Computed values

At the RPBE ΔSCF on r2SCAN+rVV10 geometries level, a surface Ru atom (bonded to O and 9 Ru, and to N of the adsorbate; 1.1 Å below the adsorbate-free surface's top heavy atom; one of 2 alike) beside intact adsorbed NH on (2×2)-O/Ru(0001) (0.25 ML, hcp hollow) (surface coverage 0.99 nm⁻²) shows a Ru 3d5/2 core-level binding energy relative to E$_{F}$ (calibrated against one experimental peak) of 280.26 eV and a Ru 3d5/2 CLS relative to the substrate component of 0.27 eV.